Sr$_{3}$Al$_{2}$O$_{5}$Cl$_{2}$ (P2$_{1}$2$_{1}$2$_{1}$) by r2SCAN -> electron band mass 0.42 m0